PtSO4 (space group I222) | r²SCAN+rVV10 | CBM effective mass: 1.60 m₀
Ca₃BiO₃Cl₃ (space group Pnma) | DFT (r2SCAN) | effective electron mass in the a direction: 5.8 m₀ | b-axis electron effective mass: 6.3 m₀ | electron effective mass along c: 18 m₀
La5In3O (space group I4/mcm) | DFT (r2SCAN) | density of states at the Fermi level: 0.50 per eV per atom
Sn₆P₂TeSe₃ (space group C2/m) | r²SCAN+rVV10 | (ρλ)_max (worst transport axis): 22.3 ×10⁻¹⁶ Ω m²
titanium copper gallium carbide (Ti₄CuGaC₂) (space group P6̄m2) | DFT (r2SCAN) | 450 nm reflectance: 46 % | 550 nm reflectance: 46 % | 633 nm reflectance: 43 % | 650 nm reflectance: 44 %
C₄H₇InO₅ (space group Cmcm) | r²SCAN+rVV10 | CBM effective mass: 0.82 m₀
intermetallic Sr₂Au₃In₄Sn (space group P4̄m2) | DFT (r2SCAN) | orbital-resolved DOS at EF for Sr 4d (eV⁻¹ per Sr atom): 0.41 | orbital-resolved DOS at EF for Au 5d (eV⁻¹ per Au atom): 0.082 | orbital-resolved DOS at EF for In 5s (eV⁻¹ per In atom): 0.053 | orbital-resolved DOS at EF for In 5p (eV⁻¹ per In atom): 0.46 | orbital-resolved DOS at EF for Sn 5s (eV⁻¹ per Sn atom): 0.069 | orbital-resolved DOS at EF for Sn 5p (eV⁻¹ per Sn atom): 0.30
barium tin sulfide (BaSnS₃) (space group C2/c) | r²SCAN+rVV10 | electron effective mass at 12° from the c axis: 0.57 m₀ | electron eff. mass (12° off the (100) normal): 1.3 m₀ | b-axis electron effective mass: 1.7 m₀
indium aluminum antimonide (InAl₄Sb₅) (space group Imm2) | r²SCAN+rVV10 | energy above the convex hull: 3 meV atom⁻¹ | cohesive energy: 3.39 eV atom⁻¹ | volumetric mass density: 4.57 g cm⁻³ | spin-orbit-corrected formation energy per atom: -0.227 eV atom⁻¹
Y2PtSb (space group Amm2) | r²SCAN+rVV10 | CIE L*: 72 | a* (CIELAB colour): 2 | CIE b*: -5 | C*ab: 6
KAu(SO₄)₂ (space group P1̄) | hybrid DFT (HSE06) | computed energy band gap: 3.42 eV
intermetallic MgHf₃Rh₄ (space group R3̄m) | DFT (r2SCAN) | interband part of Im ε(ω) at a photon energy of 3 eV: 13 | interband part of Im ε(ω) at a photon energy of 5 eV: 14